| crystal | symmetry | system | functional | remark | energy of substitution [eV] |
|---|---|---|---|---|---|
| CdInGaO4 | Cm | F substituting for O (next to 2 Cd, 1 Ga and 1 In), 1 in 16 | r2SCAN | - | -0.60 |
| CsCl-type cobalt monosilicide | Pm-3m, no. 221 | Re_Co defect, 1/16 substitution | PBEsol | - | 0.65 |
| Nb3Al2C | P4132, no. 213 | Cr_Nb defect, 1/24 substitution | PBEsol | doubtful | 1.24 |
| VNi2Al | Fm-3m | Hg substituting for Al, 1 in 8 | r2SCAN | - | 1.93 |